At the GW (G0W0@r2SCAN) level, Zn3Pb2S5 in R3m (at 4.5 GPa) shows a calculated Eg (direct) of 1.618 eV.
At the rSCAN level, Rb2O8IBr in I-4m2 shows a calculated Eg (direct) of 3.374 eV.
At the B1WC level, ZnMg3STeSe2 in Amm2 shows a calculated Eg (direct) of 1.803 eV.
According to PBE0-1/3, La2Te2S in R-3m (-1.5% biaxial strain in the (0001) plane) has a calculated Eg (direct) of 2.889 eV.
According to DFT-HSE06, cubic ZnKF3 has a calculated Eg (direct) of 8.023 eV.
At the PBE0 level, PbSn2MgTe4 in P2/m shows a calculated Eg (direct) of 1.212 eV.
According to DFT (LDA), Zn2BaAs2 in P-3m1 has a calculated Eg (direct) of 0.382 eV.
At the HSEsol level, corundum-type Ta2Mg4O9 (-2% biaxial strain in the (11-20) plane) shows a calculated Eg (direct) of 5.672 eV.
According to DFT-HSE06, Cs2SnF6 in Fm-3m has a calculated Eg (direct) of 8.164 eV.
At the GW (G0W0@r2SCAN) level, C10H8N2S2 in P21/c (at 4 GPa) shows a calculated Eg (direct) of 4.233 eV.
According to evGW@r2SCAN, ZrMoWO8 in Cm (at 6 GPa) has a calculated Eg (direct) of 5.547 eV.
According to HSE06@PBE, PbAs2O6 in P-31m (at 7.5 GPa) has a calculated Eg (direct) of 3.760 eV.
At the DD-PBE0 level, V3NbO10 in P1 (at 6 GPa) shows a calculated Eg (direct) of 2.626 eV.
According to GW (G0W0@HSE06), ordered Mg0.5Cd0.5S in P3m1 (on the lattice of MgZnS2) has a calculated Eg (direct) of 4.094 eV.
According to DFT-r2SCAN, scheelite WCaO4 (+4.5% shear strain between [110] and [001]) has a calculated Eg (direct) of 4.480 eV.
At the DFT-PBEsol level, PbSnLa4O10 in P2/m (+4.5% uniaxial strain along [010], other dimensions held) shows a calculated Eg (direct) of 0.987 eV.